DFT results

Task: estimate the PET-MAD-S 1.6+D3(BJ) (machine-learned potential) result for Ga₃In₃P₄As₂ in P3m1.
Answer: lowest optical phonon at the zone centre (negative if imaginary) 34.41 cm⁻¹, mean lattice thermal conductivity at 300 K 18.82 W/(m K), lattice thermal conductivity across the c axis at 300 K 22.25 W/(m K), lattice thermal conductivity along the c axis at 300 K 11.94 W/(m K) and mean lattice thermal conductivity at 300 K with a single isotope of each element 19.04 W/(m K)